Within MACE-MPA-0+D3(BJ) (machine-learned potential), CdZnCl4 in C2/m is found to have a formation energy of -1.28 eV per atom.

Within MACE-MPA-0+D3(BJ) (machine-learned potential), BaNCSCl in P21/m is found to have a formation energy of -1.29 eV per atom.

Measurements on BiI (C2/m) find a formation enthalpy of -13.33 kcal/mol (298 K). Within DFT (r2SCAN), β-BiI (remark: doubtful: it includes the strain energy of another functional's geometry) is found to have a formation energy of -0.46 eV per atom.

ordered MoS0.75Se0.5Te0.75 in P3m1 was studied in PBE+D3(BJ), where its formation energy equals -0.61 eV per atom.

Within SevenNet-l3i5 (machine-learned potential), MoFe2B4 in Immm is found to have a formation energy of -0.42 eV per atom.

Within PBE+D3(BJ), KAlTe2 in I4/mcm is found to have a formation energy of -0.81 eV per atom.

Cu4ZrPd3 in Im-3m was studied in PET-OMat-S (machine-learned potential), where its formation energy equals -0.15 eV per atom.

Within DFT (PBEsol), a sheet of MgSn3O4 is found to have a formation energy of -1.50 eV per atom.